Computed values

When Sc3VO6 [R3] is calculated with r²SCAN, the D(E) averaged from about 0.2 eV below to about 0.2 eV above EF is 0.645 states/eV per atom, the spin polarisation in the vicinity of the Fermi level is 100 % and the largest atomic spin magnetic moment is 1.811 μB.
When C6H6N2O4S [Cc] (external pressure of 4.5 GPa) is calculated with rVV10 (remark: doubtful), the hole effective mass mh* harmonically averaged over directions is 2.093 mₑ.
We ran GGA-PBEsol on Pb6CdSTe6 [R3m] ((0001)-plane biaxial strain: -0.5%) and found that its volume is 31 Å^3/atom.
We ran HSE on Ga5N2P2As [Imm2] (+2% [010] uniaxial strain, lateral dimensions fixed) and found that its computed direct band gap is 1.236 eV.
When BiGaTeO6 [P312] is calculated with PET-OMAD-S+D3(BJ) (machine-learned potential), the elastic stiffness c44 is 71.34 GPa, the Poisson's ratio (Hill) is 0.309, the vL (polycrystal) is 5.600 km/s, the polycrystalline transverse sound velocity is 2.943 km/s and the θD^el is 417.9 K.
When PrBiSe3 [Cmcm] is calculated with GGA-PBEsol, the magnetization M is 0.4 μB/atom.
When antifluorite Mg2Ge ((111)-plane biaxial strain: -1%) is calculated with r²SCAN, the E(ε) − E(0) is 2.006 meV/atom and the mean in-plane stress (negative in compression) is -1.438 GPa.
We ran r²SCAN+D3(BJ) on C2H7N3O2 [P-1] (external pressure of 2 GPa) and found that its change in cell volume is -6.779 %.
When Nb2Ga [I4/mmm] (on the lattice of Nb2Sn) is calculated with r²SCAN (remark: doubtful: differences from other cells or methods may come from unequal k-meshes, smearings or other settings), the bulk elastic modulus is 99 GPa.
We ran PET-MAD-S 1.6 (machine-learned potential) on SrW2Se6 [C2/m] and found that its shear modulus (VRH average) is 17.68 GPa, its modulus of elasticity (Hill average) is 47.31 GPa, its Poisson's ratio (Hill) is 0.338, its vL (polycrystal) is 3.373 km/s, its polycrystalline transverse sound velocity is 1.669 km/s and its θD^el is 185.9 K.
We ran HSE on ZnGa2Se4 [Fd-3m] (uniaxial [110] strain of -1.5%) and found that its volume is 22 Å^3/atom.
We ran LDA on ReCr5 [Cmmm] and found that its volume is 12 Å^3/atom.
When rutile MgF2 ((110)-plane biaxial strain: +1%) is calculated with LDA, the E(ε) − E(0) is 1.933 meV/atom and the mean in-plane stress (negative in compression) is 2.597 GPa.
When La4PdAg3 [Pmm2] ((001)-plane biaxial strain: -0.75%) is calculated with r²SCAN, the lattice parameter a is 4.009 angstrom, the length of lattice vector b is 4.856 angstrom, the cell parameter along the c axis is 11.46 angstrom, the crystal density is 7.332 g/cc, the nearest-neighbor distance averaged over all atoms is 3.083 angstrom and the shortest center-to-vertex distance in the La coordination polyhedron is 3.081 angstrom.
We ran r²SCAN on YHfPt2 [P4/mmm] and found that its enthalpy of formation is -1.2 eV per atom.
We ran GW (G0W0@HSE06) on Cu2In2Te3S [C2] (+2.4% uniaxial strain along [001]) and found that its computed band gap Eg is 0.9 eV.